Computed values

crystal & case & theory & remark & net spin moment (charge +2) [μB] \\
\hline
m-hafnium oxide & substitutional Sr impurity at the Hf site paired with a substitutional Zr impurity at the Hf site & HSE06 hybrid DFT & the host may rearrange around Sr_Hf–Zr_Hf(+2) & 2 \\